First-principles data

When Ba₃B₂N₄ (barium nitridoborate) (P2₁2₁2₁) is calculated with r2SCAN, the frequency of the strongest IR mode is 1682 1/cm, the intensity of the strongest IR band is 1660 km/mol, the total intensity of the IR-active modes is 7154 km/mol and the frequency of the highest polar LO mode is 1749 1/cm.